Calculated properties

We ran PBEsol on WHfO4 [P213] and found that its formation energy is -2.2 eV atom⁻¹.
When Be₄NaP₃ [R-3m, no. 166] is calculated with SevenNet-l3i5 (machine-learned potential) (remark: without LO-TO splitting), the ω_max(Γ) is 646 cm-1.
When Ni₅PtCoFe [Pmm2, no. 25] is calculated with WC, the calculated bandgap is 0.0 eV.
When Hg2Zn6S7Se [P3m1] is calculated with Stillinger-Weber (force field), the atomic volume is 21 Å3/atom.
We ran r²SCAN on Ti₅C₃P₂ [R-3m, no. 166] and found that its cell length a is 3.173 Å, its length of lattice vector c is 41.60 Å, its theoretical density is 4.633 g cm⁻³ and its mean distance to the closest neighbouring atom is 2.228 Å.
We ran r²SCAN on InCuGd [P-62m, no. 189] (remark: doubtful: it includes the strain energy of another functional's geometry) and found that its formation energy is -0.4 eV atom⁻¹.
When MgLi2SnSe4 [I-4] is calculated with PBEsol, the conduction-band effective mass is 0.28 m_e.
We ran MS2 on GaZnTi₆ [Pm-3, no. 200] and found that its density of electronic states g(E) within roughly 0.2 eV on either side of the Fermi level is 0.788 states/eV per atom.